Computed values

1. Mn2FeB2 (P4/mbm), (211) surface: DFT-r2SCAN γ_surf 2.70 J/m^2
2. NaEr4Ge4 (Pnma), (101) slab: DFT-r2SCAN work function Φ 3.56 eV
3. ZnBeGe2N4 (I-4): Meep, on r²SCAN with the gap of HSE06 WGP extinction ratio at 193 nm 16.4 dB, optical transmission through the wire-grid polarizer (WGP) at 193 nm 27 %
4. Cu2AlBSe4 (I-4), temperature: 900, carriers: electrons, doping: 19: DFT-r2SCAN longitudinal modulus used as AMSET input 136 GPa
5. TiW2O8 (C2/c): r²SCAN+rVV10 magnetization M 0.00 μB/atom
6. Ca3Au2Bi2 (Cmmm), (151) slab: DFT-PBEsol work function Φ 3.48 eV
7. V2O3(SeO4)2 (C2/c): r²SCAN+rVV10 atomic volume 12.6 A^3/atom
8. Pt3Al (Pm-3m), (110) surface: DFT-r2SCAN γ_surf 1.98 J/m^2
9. antiperovskite La3AlN, at: R: r²SCAN, harmonic lowest optical phonon frequency ω_opt(Γ) in r2SCAN (< 0 if imaginary) 76 cm-1, r2SCAN wavenumber of the highest optical mode at Γ excluding the non-analytical term 300 cm-1, min. cell-doubling phonon freq. (r2SCAN, imaginary as negative) 29 cm-1, frequency of the leading phonon instability in r²SCAN (negative, 0 if no mode is unstable) 0 cm-1, phonon cutoff frequency from r2SCAN 373 cm-1, ⟨ωph⟩ (r2SCAN) 149 cm-1
10. KTlCl4 (I41/a): r²SCAN+rVV10 calculated energy band gap 2.72 eV
11. FeSb4 (C2/m): DFT-PBEsol ΔHf 0.03 eV atom⁻¹
12. Zr3AlN (Cmcm): DFT-r2SCAN clean-limit London penetration depth (r2SCAN, with any spin-orbit correction) 62 nm, ξ_clean (r²SCAN, incl. spin-orbit coupling correction, if any) 1844 nm, λ × mean-squared phonon energy from r2SCAN (SOC correction included, if any) 299 meV², logarithmic moment ω_log of the Eliashberg spectral function at the r2SCAN level, after any spin-orbit correction 22.7 meV
13. La5Ni2Al3 (Cmcm), element: Al: r²SCAN, with a core hole mean Al 2p3/2 core-level binding energy from core-hole calculations 71.35 eV, ΔEB of Al 2p3/2 (max − min over sites) 0.09 eV
14. AlAsO3 (R-3): Slack's formula on r²SCAN+rVV10's elastic constants Slack-model lattice thermal conductivity κL at 300 K 2.5 W m⁻¹ K⁻¹
15. AgMg2InSe4 (Cm): r²SCAN+rVV10 mass per unit volume 4.56 g/cm³, energy relative to competing phases 36 meV per atom, E_coh 3.48 eV atom⁻¹
16. wurtzite-derived MgGeN2: AMSET without the carriers' screening of phonons (r²SCAN's bands fitted to HSE06's, with spin-orbit coupling) μh (AMSET, 900 K) 2 cm²/Vs, AMSET power factor S²σ at optimal hole doping at 900 K 4.0 μW/(cm K²), S (AMSET, p = 10¹⁹ cm⁻³, T = 900 K) 518 μV/K, ZT_max (p-type, T = 900 K, κph assumed) 0.31, AMSET hole mobility along the second-best axis at 900 K 1 cm²/Vs, intrinsic hole–polar-phonon scattering rate at 900 K 341.7 per ps
17. Cd3Al2Ge3O12 (Ia-3d): DFT-r2SCAN (remark: without LO-TO splitting) highest-frequency Γ mode without LO–TO splitting 850 cm-1
18. Cu2InBS4 (I-4): B3LYP ΔHf -0.53 eV atom⁻¹
19. CuMg2InS4 (I-42m): DFT-r2SCAN lattice thermal conductivity along the most conductive direction at 300 K (BTE, r2SCAN) 8.99 W m⁻¹ K⁻¹
20. LiSnI3 (Cmc21): HSE06+D3 maximum phonon frequency ω_max at Γ (HSE06, no NAC) 335 cm-1, HSE06 intensity of the strongest IR band as a share of the total IR intensity 23 %, band strength A of the most intense infrared absorption with the HSE06 hybrid functional 227 km/mol per formula unit, volume-normalised total infrared band strength at the HSE06 level 5.40 km/mol per Å³, wavenumber of the most intense infrared band calculated with HSE06 333 cm-1
21. Pb5ZrTi4O15 (Cmm2): r²SCAN+rVV10 ΔHf -2.63 eV atom⁻¹
22. Mn5Ga (Cmmm): DFT-r2SCAN bulk elastic modulus 83 GPa
23. LiAl(CO3)2 (R-3): r²SCAN+U calculated energy band gap 5.49 eV
24. SrPtGe (Pnma): DFT-r2SCAN atomic volume 21.6 A^3/atom